{"formula": "CuPt-ordered Ga2PAs", "sg": "R3m", "case": "biaxially strained by +0.75% in the (11-20) plane", "xc": "DFT-PBE", "energy relative to the unstrained cell [meV/atom]": 1.164, "mean in-plane stress, positive in tension [GPa]": 1.129}